Calculated properties

transition-state theory on HSE06-D3(BJ)//r2SCAN+rVV10 run on amorphous SiO2 with 4.1 OH per nm², reaction O-H* + O-Y(OH)2* → (O)2Y(OH)* + H2O (condensation; following O-H* + YCp3 → O-Y(C5H5)2* + CpH and then O-Y(C5H5)2* + H2O → O-Y(C5H5)(OH)* + CpH and then O-Y(C5H5)(OH)* + H2O → O-Y(OH)2* + CpH; the grafted Y is bonded to two O and one OH of the surface), 1.45 nm² cell (remark: not checked against measurements; a surface group had already gained or lost an atom, unlike in the equation; may be largely strain; one patch of a glass that a learned potential made; the products lie above the transition state; the starting fragment isn't quite the equation's; this method's largest rise lies between other states) finished: log10 of the forward rate constant in s⁻¹ from the reactant state at 100 °C = 10.9, log10 of the forward rate constant in s⁻¹ from the reactant state at 200 °C = 11.1, log10 of the forward rate constant in s⁻¹ from the reactant state at 300 °C = 11.2, log10 of the forward rate constant in s⁻¹ from the reactant state at 400 °C = 11.3